Calculations on CaTa4N6 [Cmcm] with r²SCAN yield a mean Bader basin volume (Ca) of 11.0 Å³, a mean Bader basin volume (Ta) of 10.5 Å³ and a mean Bader basin volume (N) of 12.1 Å³.
Calculations on K₃Sr(BO₃)₂ [P3̄m1, trigonal] with r²SCAN yield a mean Bader basin volume (K) of 20.5 Å³, a mean Bader basin volume (Sr) of 16.8 Å³, a mean Bader basin volume (B) of 1.7 Å³ and a mean Bader basin volume (O) of 18.9 Å³.
With r2SCAN+U, we obtain for Sc₂VO₅ [Pna2₁, orthorhombic] a mean Bader basin volume (Sc) of 8.6 Å³, a mean Bader basin volume (V) of 6.9 Å³ and a mean Bader basin volume (O) of 12.8 Å³.
Calculations on Ti₂MnNiPd₂Al₂ [P4̄m2, tetragonal] with r²SCAN yield a mean Bader basin volume (Ti) of 9.5 Å³, a mean Bader basin volume (Mn) of 16.1 Å³, a mean Bader basin volume (Ni) of 16.2 Å³, a mean Bader basin volume (Pd) of 21.5 Å³ and a mean Bader basin volume (Al) of 7.6 Å³.